{"formula": "Hf3CN2", "sg": "Immm", "xc": "BEEF-vdW", "ΔEf [eV per atom]": -1.5}
{"formula": "AlAgY", "sg": "P6̄2m", "xc": "SevenNet-0 (machine-learned potential)", "remark": "without LO-TO splitting", "highest phonon wavenumber at q = 0 (without LO–TO splitting) [1/cm]": 259}
{"formula": "PbSnGe₂", "sg": "Pmc2₁", "case": "(001)-plane biaxial strain: +0.8%", "xc": "DFT-PBEsol", "average DOS within approximately ±0.2 eV of the Fermi level [states/eV per atom]": 0.100, "total energy per atom referenced to zero strain [meV atom⁻¹]": 1.276, "half-trace of the in-plane stress tensor (compression negative) [GPa]": 0.837}
{"formula": "CoSi₂", "sg": "I4/mcm", "case": "at p = 6 GPa", "xc": "optB88-vdW", "average DOS within approximately ±0.2 eV of the Fermi level [states/eV per atom]": 0.339}